First-principles data

Formula, Space group, Functional, Heat of formation [eV/atom], measured
Zn3S2F2, "I-4m2, #119", r2SCAN+rVV10, -1.6, -
ordered Cs0.5Na0.5Pd2P2, "P4/mmm, #123", r²SCAN, -0.5, -
ScMnAs, "P-62m, #189", r²SCAN, -1.0, -
La2ThAl4, Immm, r²SCAN, -0.4, -
Cs2In3Br9, "P-3m1, #164", r2SCAN+rVV10, -1.3, -
M-YNbO4, -, r²SCAN, -3.5, -
BaMg2Si2, "I4/mmm, #139", PBE, -0.4, -
LiOH, "P212121, #19", r²SCAN, -1.6, LiOH (P4/nmm): formation enthalpy -484.93 kJ/mol (298.15 K)
CuGa, C2/m, r²SCAN, -0.1, -
BeCrO4, "I-4, #82", r2SCAN+U, -2.0, -
Ba3AlSnF5, "R3m, #160", r²SCAN, -3.2, -
LuPtP, P-6m2, r²SCAN, -1.4, -
ThN2H2, Pnma, r2SCAN+rVV10, -1.1, -
Mg2AlO2(PO4), C2/m, r²SCAN, -2.9, -
RbBr2F, "P-6m2, #187", r²SCAN, -1.4, -
Cu2ZrBr6, "C2, #5", r2SCAN+rVV10, -1.0, -
RaBaO2, "Fd-3m, #227", r²SCAN, -2.6, -
PbTh3Si4O16, "Cm, #8", r2SCAN+rVV10, -3.2, -
Mn2Ni3Sb2, "P-4m2, #115", r²SCAN, -0.3, -
CsPtSi, P4/nmm, PBE, -0.4, -
Ba3Nd8CdPd4O20, "I4, #79", r²SCAN, -2.7, -
SrNi2Ge2, I4/mmm, PBE, -0.5, -
Hf2N2Po, "P21/m, #11", r2SCAN+rVV10, -1.6, -
LiPt3B, "P-62m, #189", r²SCAN, -0.4, -
HfF4, C2/m, r2SCAN+rVV10, -4.0, "HfF4 (monoclinic, C2/c): formation enthalpy -461.4 kcal/mol (298 K)"
LuRu3B2, "P6/mmm, #191", r²SCAN, -0.5, -
CaPtGe, Pnma, PBE, -0.9, -
TiCoAs, "Pnma, #62", r²SCAN, -0.8, -
SrGaSnH, "P3m1, #156", r²SCAN, -0.6, -
ordered K0.5Na0.5N3, "C2/m, #12", r2SCAN+rVV10, -0.2, -
Ac2Ir5B4, "Fmmm, #69", PBE, -0.6, -
Ba2CaBiO6, "R-3, #148", r²SCAN, -2.2, -